Crystal & Symmetry & System & Method & Remark & Result \\
\hline
tantalum disilicide & P6222 & freestanding 0.82-nm-diameter nanowire oriented along the [10-10] direction, 30 atoms per repeat, as Ta10Si20 & r2SCAN & - & Fermi-level DOS per atom 0.473 states/(eV atom) \\
rhodium & Fm-3m & freestanding 3.08 nm (111) film, 14 atomic layers, with 8 O atoms/nm² adsorbed in an ordered layer on the top face & r2SCAN & - & DOS(EF) normalised by the number of atoms in the conductor 1.28 states/(eV atom) \\
tantalum phosphide & I41md & freestanding 1.14 nm (001) film, 8 atomic layers, unlike faces with the top one Ta-terminated, with 9 O atoms/nm² adsorbed in an ordered layer on the top face & PBEsol on rescaled r2SCAN geometries & - & DOS(EF) normalised by the number of atoms in the conductor 0.245 states/(eV atom) \\
Ir & Fm-3m & randomly placed Ta atoms on Ir sites, 12.0 per 100 lattice sites & r2SCAN on PBEsol geometries & - & Fermi-level DOS per atom 0.76 states/(eV atom) \\
amorphous-phase W48Si12C40 & - & melt-quenched & LDA on PBEsol geometries & some light atoms bonded to each other; a learned potential made the glass & DOS(EF) 0.40 states/(eV atom) \\
lutetium monosilicide & Cmcm & silicon atoms randomly occupying lutetium lattice sites, 6.2 per 100 lattice sites, or 12% of the Lu sites & PBEsol & many defects may have changed form on relaxing & Fermi-level DOS per atom 0.47 states/(eV atom) \\
amorphous-phase W60Si15C25 & - & melt-quenched & LDA on PBEsol geometries & a learned potential made the glass & DOS(EF) 0.48 states/(eV atom) \\
Al2La & Fd-3m & lanthanum atoms randomly occupying aluminum lattice sites, 5.9 per 100 lattice sites, or 9% of the Al sites & PBEsol & from only two cells & Fermi-level DOS per atom 0.66 states/(eV atom) \\